DFT results

| Compound | Symmetry | Method | Remark | Result |
|---|---|---|---|---|
| MoAmEu2O6 | P-1, triclinic | r²SCAN+U | - | (ρλ)_max (worst transport axis) 125 ×10⁻¹⁶ Ω m²; transport spin polarization 100 % |
| Os4CeB4 | P4_2/n, tetragonal | r²SCAN | - | net spin moment 0.00 μB/atom |
| CsPuCl14 | C2 | r²SCAN+rVV10 | - | Cs 5p orbital occupancy per atom 6.0; centre of gravity of the occupied Cs 5p states with respect to the Fermi energy -6.28 eV; Pu 6d orbital occupancy per atom 2.5; Pu 5f orbital occupancy per atom 4.8; centre of gravity of the occupied Pu 5f states with respect to the Fermi energy -1.64 eV; Cl 3p orbital occupancy per atom 5.1 |
| Co4Ca3O9 | P1, triclinic | r²SCAN+U | - | cell volume per atom 13.2 Å^3/atom |
| ZnRh2Fe | Fm-3m, cubic | r²SCAN | - | imaginary part of the interband dielectric function at 0.5 eV 20; imaginary part of the interband dielectric function at 0.75 eV 11; imaginary part of the interband dielectric function at 1 eV 11; imaginary part of the interband dielectric function at 1.25 eV 28; imaginary part of the interband dielectric function at 1.5 eV 34; imaginary part of the interband dielectric function at 2 eV 35 |
| MnZnF5 | C2/c, monoclinic | r²SCAN+U | elastically unstable | elastic constant C46 12.3 GPa |
| Ba3Gd4O9 | R3 | r²SCAN | - | paramagnetic Curie temperature θp -8.0 K |
| WFe4Sr5O15 | C2/m, monoclinic | r²SCAN+U | - | E_above_hull 5 meV/atom; calculated density 6.03 g/cm3 |
| TlLiCsSb | R3m, rhombohedral | r²SCAN+rVV10 | - | cell volume per atom 35.2 Å^3/atom |
| Er2HoRb3O6 | C2/m, monoclinic | r²SCAN | 4f levels left out | theoretical smallest valence-to-conduction band separation at the same k-point 4.22 eV |
| C9H8N4O2S | P-1 | r²SCAN+rVV10 | - | hole effective mass at 3° from the normal to the bc plane 8.6 mₑ; m*h,b 13 mₑ |
| Hf4O | R-3, rhombohedral | r²SCAN | - | Drude plasma energy ħΩ_p 1.58 eV; Fermi velocity vF (rms) 2.92 ×10⁵ m/s; product of resistivity and mean free path 62.8 ×10⁻¹⁶ Ω m²; smallest intraband plasma frequency 1.55 eV; ħω_p (max) 1.65 eV; ρ0λ along the best axis 52.1 ×10⁻¹⁶ Ω m² |